Simulation summary

Crystal & Space group & System & Theory & Result \\
\hline
beta-NaFeO2-type MgSiN₂ & - & Si monovacancy & hybrid DFT (HSE06) & transition level above valence band (-3/-4) 4.24 eV; transition level below conduction band (-3/-4) 1.29 eV \\
Mg₃BiSb & P3m1, No. 156 & (101̄1) face, top layer Mg, then Sb and, on the other side, top layer Mg, then Bi & r2SCAN+rVV10 & mean surface energy 0.49 J/m²; mean tensile surface stress averaged over directions 0.8 N/m \\
CaCu2O3 & Cmmm & neutral O vacancy, site 4j at 0 0.17 0.5, O-rich & DFT (r2SCAN) & unrelaxed formation energy 3.12 eV; change of net moment 0.0 μB \\
BaZr(BO₃)₂ & R3̄, No. 148 & - & r2SCAN with HSE06 band edges & n type limit below conduction band 1.01 eV \\
Li₂SeO₄·H₂O & P2₁, No. 4 & (201̄) face, top layer 2 H (out of O2H2), then O (out of O2H2), O, LiO, LiSe, H2O (out of O2H2), 2 O, 2 O (out of O2H2) and LiSe & DFT (r2SCAN) & filled surface states above valence top 0.40 eV; tensile surface stress averaged over directions -0.2 N/m \\
ordered Hg₀.₅Cd₀.₅Se & I4̄2d, No. 122 & (101) face, top layer a half layer of Hg, then Se and Cd, from the bulk band edges & hybrid DFT (HSE06) & electron affinity 5.5 eV \\
K₂ZrGe₂O₇ & C2/c, No. 15 & Zr-on-K antisite defect, optimal growth conditions for forming the defect & r2SCAN with HSE06 band edges & formation energy with Fermi level at valence band top (charge -3) 18.12 eV \\
BaRuO4F & P-1 & (001) surface, ending in O over F, from the bulk band edges & DFT (r2SCAN) & ionization energy 5.8 eV \\
ordered Ba₀.₇₅Sr₀.₀₅Ca₀.₂ & P4/mmm, No. 123 & (115) face, top layer Ba₁₅SrCa₄, then Ba₁₅SrCa₄ & DFT (r2SCAN) & tensile surface stress averaged over directions -0.1 N/m \\
Ca₂RhCuIn & Imm2, No. 44 & (011) face, top layer Ca, then Rh and, on the other side, top layer Ca, then Cu & DFT (r2SCAN) & mean surface energy 0.95 J/m²; mean tensile surface stress averaged over directions 0.6 N/m \\
BiTiSbO₆ & P3̄1c, No. 163 & (101̄2) face, top layer 2 O, then 2 O and TiSb, from the bulk band edges & DFT (r2SCAN) & ionization energy 6.7 eV \\
La₃InTe₆ & Cmc2₁, No. 36 & (110) face, top layer Te, then LaTe, from the bulk band edges & r2SCAN+rVV10 & ionization energy 5.2 eV \\